Computed values

crystal	space group	system	theory	remark	average phonon-defect relaxation rate 1/τ at 1 THz, force-constant change only [ns⁻¹]
β-Ga2O3	C2/m	As on O's site, threefold (two tetrahedral Ga neighbors) O site, charge +1, no free-carrier scattering, 1e20 defects/cm³	PBEsol (partly with r²SCAN force constants) + T-matrix and Boltzmann transport	the same calculation in r2SCAN missed its lab check on dopants that give free carriers; the defect's scattering is probably a little low; the longest shear waves are probably too slow	0.54